DFT results

Compound & Case & Method & Remark & Result \\
\hline
amorphous InGaZnO4 with 6.9 OH per nm² & band of the Si-O stretch of O bonded to Ga and Si (mixed with the Ga-O stretch of O bonded to Ga and Si; one mode per cell) at the reacting site after the step O-H* + SiH3(NiPr2) → O-SiH3* + HNiPr2, 1.2 nm² cell & PBEsol & not checked against measurements; one small patch, and a learned potential made the glass; the product may have lower forms & infrared intensity per cell for polarization perpendicular to the surface 18 km/mol \\
hydroxylated wurtzite ZnO(0001), with 5.6 bridging OH per nm² & Si atom (bonded to 2 H and 2 Cl, and to O of the surface) of intact adsorbed SiH2Cl2, coverage 0.92 per nm² & r2SCAN ΔSCF on r2SCAN+rVV10 geometries & not checked against measurements; the slab has an unscreened polarization field; at best metastable, as a reacted form is lower; a bond of the surface opens & binding-energy shift ΔEB of the Si 2p3/2 level from that of Si bound to 2 H and 2 Cl in gaseous SiH2Cl2 -3.54 eV; Si 2p3/2 core-level shift excluding final-state screening (vs. Si coordinated to 2 H and 2 Cl in SiH2Cl2 gas) -1.95 eV; final-state (relaxation) contribution to the Si 2p3/2 binding-energy shift vs Si bound to 2 H and 2 Cl in gaseous SiH2Cl2 -1.59 eV \\
wet-etch step in which the Ge-O bond of the SiGe oxide model Ge(OH)F2-OSiH3 is acid-hydrolyzed with aqueous H3O⁺ & 3 further explicit waters, etchant at 1 mol/L, associative path & r2SCAN-D4/SMD//B3LYP-D4 & this method missed its lab check; probably too high, as the hydronium must stay beside the bond & Gibbs free energy of the third intermediate (adduct) relative to the separated reactants at 25 °C 26.2 kJ/mol; ΔG‡ of TS4 (Ge–O bond scission) measured from the separated reactants at 25 °C 45.4 kJ/mol; ΔG of the product complex vs. separated reactants (25 °C) 28.2 kJ/mol \\
single Ir adatom on fluorinated α-Al2O3(0001), with 15.3 bridging F per nm² & unreacted with the surface & PBEsol & the same calculation in r2SCAN+rVV10 missed its lab check & adsorption energy relative to the isolated gas-phase atom (positive = exothermic) 0.05 eV \\
hexagonal gallium(III) nitride & scandium–beryllium complex (ScGa–BeGa), net spin 1 μB at charge 0 and 0 μB at charge -1 & r2SCAN & one charge would lose its carrier to a band; from an extrapolated curve; such values missed their lab check & Franck–Condon relaxation energy in charge state 0 after a vertical transition from charge state -1 0.65 eV; Huang–Rhys factor for lattice relaxation after the charge-state change -1 → 0, evaluated in charge state 0 19 \\
cyclo[CH(SiI3)CHCHCHCH](ads) → cyclo[CH(SiI2)CHCHCHCH](ads) + I(ads) on Ni/Si-terminated NiSi(010), axes ordered b < a < c & - & r2SCAN+rVV10//rev-vdW-DF2 & the same calculation in rev-vdW-DF2 missed its lab check & intrinsic activation energy of the surface step, from the adsorbed reactant 0.52 eV; transition-state energy relative to the gas-phase reactant -2.46 eV \\
F/NH-terminated β-Si3N4(0001) (6.0 F/nm², 6.0 NH/nm²) & ligand transfer F* + SiCl2(CH3)2 → Cl* + SiFCl(CH3)2, which hands Cl to a top Si atom (originally bonded to 3 N and 1 F), 1.50 nm² cell & ωB97M-V//r2SCAN+rVV10 & r2SCAN+rVV10 missed its lab check on barriers & activation energy from the adsorbed state 2.17 eV; ETS − E_separated reactants 1.72 eV; activation energy of the reverse reaction, measured from the adsorbed products 2.13 eV; largest cumulative energy rise from any state to a later one on the reaction and desorption pathway 2.17 eV \\
bare Ge(100), with buckled dimers (p(2×2)) & N atom (bonded to 2 C and Sn; one of 2 alike) of intact adsorbed Sn(NMe2)4, coverage 0.78 per nm² & HSE06 ΔSCF on r2SCAN+rVV10 geometries & not checked against measurements; at best metastable, as a reacted form is lower; less sure, as electrons probably drifted into a level that the hole pulls down & N 1s core-electron binding energy shift (ΔCEBE) relative to N attached to 2 C and one Sn in gaseous Sn(N(CH3)2)4 -0.07 eV \\